DFT results

When hydrogen interstitial close to the amorphous Al2O3/amorphous In3GaZn2O8 interface (0.5 Å into the amorphous In3GaZn2O8 from interface 1, bonded to 1 O at charge +1, bonded to 1 Ga + 1 Zn at charge -1) is calculated with HSE06 (remark: one site in one model; a metastable level; this method missed its lab check; includes rebonding), the optical (vertical) transition level ε_opt(-1→0) with respect to the valence band maximum of amorphous In3GaZn2O8 is 0.44 eV, the Franck-Condon shift in the final state of the -1 → 0 charge transition is 1.55 eV and the total mass-weighted displacement, 0/-1 is 6.4 amu^½ Å.
When O-vacancy defect near the interface of an amorphous HfO2 film on amorphous In3GaZn2O8 (3.9 Å into the amorphous In3GaZn2O8 from interface 2, at a site bonded to 4 In) is calculated with HSE06 (remark: one site in one model; one charge is only metastable; the defect moves or rebonds away from this site; not converged with the cell's size; a lower structure may be missing; this method missed its lab check; includes rebonding), the optical (vertical) transition level ε_opt(+1→+2) with respect to the valence band maximum of amorphous In3GaZn2O8 is 0.64 eV and the total mass-weighted displacement, +2/+1 is 19.9 amu^½ Å.